DFT results

formula & space group & functional & volume-normalised absorption cross-section of a small spherical particle in water over 400–700 nm [μm²/μm³] & volume-normalised absorption cross-section of a small spherical particle in water over 700–1350 nm [μm²/μm³] \\
\hline
Y$_4$Pd$_3$Zn & Pmm2 & r2SCAN & 26 & 6.1 \\
Sc$_3$Zr$_3$TiN$_8$ & R$\bar{3}$m & r2SCAN & 6.2 & 16 \\
Mg$_4$Ir$_2$InSn & P$\bar{6}$m2 & r2SCAN & 23 & 7.9 \\
PdSnSe$_2$ & Pmn2$_1$ & r2SCAN & 13 & 4.7 \\
ScNiAl$_2$ & Cmcm & r2SCAN & 18 & 4.6 \\
MgRhAg2 & P4/mmm & r2SCAN & 17 & 6.3 \\
Ba$_4$PtAg$_3$ & Pmm2 & r2SCAN & 28 & 9.7 \\
PbTh$_2$N$_2$ & I4/mmm & r2SCAN & 7.9 & 17 \\